DFT results

formula; system; functional; remark; result
aqueous [Mg(C5H7O2)(H2O)4]⁺; "octahedral, singlet, ligand bound by 2 carbonyl O; ligand, in any protonation state: acetylacetonate"; B3LYP-D4/C-PCM with 12 explicit outer waters; -; "mean bond length from Mg to the ligand's carbonyl O 2.057 Å; average Mg–OH₂ bond length 2.107 Å; number of H-bonds donated by the solute to the outer waters 8; number of hydrogen bonds accepted from outer-sphere water molecules 5"
bare TiN (100) substrate; "surface Ti atom (bonded to 5 N, and to O of the adsorbate; 0.2 Å above the adsorbate-free surface's top heavy atom; one of 2 alike) beside reacted H2O2 (split into 2 × OH (on Ti)), θ = 0.86 nm⁻²"; r2SCAN ΔSCF on r2SCAN+rVV10 geometries; "its lab check passed, but had no case like this; other products may be lower"; "titanium 2p3/2 core-electron binding energy shift (ΔCEBE) from the same level in the substrate 0.85 eV; initial-state contribution to the Ti 2p3/2 core-level shift relative to the substrate peak 0.65 eV; final-state (screening) contribution to the Ti 2p3/2 binding energy shift from the substrate line 0.20 eV"
Al/Ni-terminated NiAl(110) with adsorbed Ni(CO)₂; -; rev-vdW-DF2; -; "shortest Ni(adsorbate)–Ni(surface) bond length 2.33 Å; d_min(Ni–Al), adsorbate Ni to surface Al 2.55 Å; d_min(C–Ni), adsorbate C to surface Ni 1.96 Å; max. Ni-C bond length (adsorbate) 1.85 Å; max. C-O bond length (adsorbate) 1.17 Å"
short-circuited TaN(111)/Ga₀.₆₇Sc₀.₃₃N(0001)/TaN(111) capacitor with a wurtzite film and N-terminated electrodes; single-domain ordered alloy film of 8 cation planes, less abundant cation in zigzag chains, atomically sharp contacts to rock-salt TaN strained to the film, first plane at the interface P points away from; r2SCAN+rVV10; "not checked against measurements; the electrode is strained by up to 6.5%; an electrode reconstructed"; "local cation–anion polar displacement normal to the interface at cation plane 7 0.56 Å; local cation–anion polar displacement normal to the interface at cation plane 8 0.57 Å"
gas-phase reaction e + AlOF → AlO + F⁺ + 2e; -; B2GP-PLYP-D3(BJ)//ωB97X-D3(BJ); not checked against measurements; thermochemical threshold Eth(0 K) 23.44 eV
antipolar o-Hf₀.₅Zr₀.₅O₂ (Pbca) with Te substituted at 3.12% of the cation sites; cell and ions relaxed to zero stress, single Zr₁₆Hf₁₅TeO₆₄ SQS cell; r2SCAN+rVV10; not checked against measurements; "shortest pseudocubic lattice parameter 5.022 Å; intermediate pseudocubic lattice parameter 5.076 Å; longest pseudocubic lattice constant 5.249 Å"
gas-phase electron-impact dissociative ionization In(OAc) + e⁻ → In⁺ + OAc + 2e⁻; -; PBE0-D3(BJ)//ωB97X-D3(BJ); not checked against measurements; thermochemical threshold Eth(0 K) 9.99 eV
reaction of [Co(H₂O)₆]²⁺ with C₄H₂O₄²⁻ in water to give [Co(C₄H₂O₄)(H₂O)₅] and H₂O; ligand, in any protonation state: maleate; PBE0-D3(BJ)/SMD//B3LYP-D4 with no outer waters; "the same calculation in ωB97M-V/SMD missed its lab check; the method's mean absolute error on like measurements is 8.8 log units"; binding constant expressed as log10 K at 25 °C 11.4
Ir(111), with a quarter layer of O in fcc hollows (2×2); "C atom (bonded to 2 H and 2 C; one of 2 alike) of intact adsorbed BuSH, coverage 0.98 per nm²"; RPBE ΔSCF on r2SCAN+rVV10 geometries; "not checked against measurements; the hole is probably overscreened in this small cell"; core-level C 1s binding-energy shift (relative to C bonded to 2 H and 2 C in gaseous BuSH, 1.52 and 1.53 Å from its heavy neighbours, after adding the adsorbate-free surface's work function) -0.68 eV
OH adsorbed on a bare AlN(101̄0) slab; molecularly adsorbed at 1.08 per nm²; ωB97M-V//r2SCAN+rVV10; not checked against measurements; adsorption energy E_ads (negative = exothermic) -3.39 eV
aluminum substituted on the hafnium site at the 180° domain wall on (010) in ferroelectric Pca2_1 Hf₀.₅Zr₀.₅O₂; tetragonal displacement pattern kept, in-register polar layers, alternating cation planes normal to c, defect charge state -1, fractional position (0, 0, 0) in the nonpolar parent structure, one defect for every 53 Å² of wall; r2SCAN on r2SCAN+rVV10 geometries; "not checked against measurements; the wall slides freely from some places; the wall is held partway through a step, so it depends on the defects' spacing; uncorrected for its images' field, which can attract the wall"; trapping energy of the defect at the domain wall, positive if attractive 0.357 eV
the reaction Co(CH2CHCH2)(CO)3(g) + 2 SiH4(g) → CoSi2(s) + 3/4 CH3CHCH2(g) + 3/8 C2H4(g) + 3 CO(g) + 7/2 H2(g); -; r2SCAN+rVV10//rev-vdW-DF2; this method missed its lab check, putting depositions too far uphill; "electronic reaction energy ΔEr 0.52 eV; ΔG at 200 °C with each gas at 1 bar -2.49 eV; ΔG at 300 °C with each gas at 1 bar -3.07 eV; ΔG at 400 °C with each gas at 1 bar -3.65 eV"